DFT results

| formula | case | functional | QTAIM atomic charge of Ge in the ground state [e] | Bader charge difference Δq of Ge (defective minus pristine crystal) [e] |
|---|---|---|---|---|
| diamond-cubic Ge | Si_Ge-Bi_Ge, at the measured lattice, charge +1, atom: Ge with 3 Ge at 2.44 Å and 1 Bi at 2.69 Å, 2.7 Å from the defect | r²SCAN | -0.01 | -0.01 |